a (001)-oriented La6As3PS2 surface [C2/m, #12] (outermost layer La, subsurface S) was studied in r2SCAN+rVV10, where its workfunction equals 2.91 eV.